First-principles data

formula, symmetry, system, theory, remark, work function [eV]
S3 Sn2 Te1, -, "v_Te× defect in a sheet, 36-atom cell", LDA, doubtful, 5.23
(100) Cu3 Ni1 Pt2 surface, C2/m, 11.7 Å film, vdW-DF-C09, -, 4.75
FeCo3Ga2, P4/mmm, "(110) surface, 8.0 Å film", HSE12s, doubtful, 4.36
(010) Ag3 Au1 Mg1 surface, Cmcm, 10.4 Å film, r²SCAN, -, 4.17
(001) La1 Pb1 surface, I41/amd, 11.0 Å film, LDA, -, 3.19
(10-10) Si1 Zr2 surface, P-62m, 19.0 Å film, r²SCAN+SOC, -, 3.62
(001) Ga6 Pd1 Ru5 surface, Immm, 12.7 Å film, HSE12s, -, 4.77
CaMgYZn, P4mm, "(110) surface, 5.0 Å film", r²SCAN, -, 3.02
AuCu2In4, C2/m, "(100) surface, 7.1 Å film", GGA-PBEsol, "doubtful: the k-mesh, or the interpolation on it, may be too coarse", 4.08
Sc2NiAl, P4/mmm, "(110) surface, 11.3 Å film", r²SCAN, -, 3.80
(10-10) Au5 Sc1 surface, P-62m, 13.0 Å film, HSE06, -, 4.61
ScPtCu, I4mm, "(110) surface, 9.5 Å film", GGA-PBEsol, -, 3.95
(110) Fe1 Mg1 Pt1 Rh1 surface, F-43m, 4.3 Å film, GGA-PBEsol, -, 4.37
(001) B4 Cr1 surface, Pnnm, 4.2 Å film, BEEF-vdW, doubtful, 4.97
(101) P1 Sn1 Sr4 surface, P4/mmm, 17.4 Å film, HSE06, -, 1.99
Ni3AuSn6, R-3m, "(11-20) surface, 4.3 Å film", r²SCAN+rVV10, -, 4.48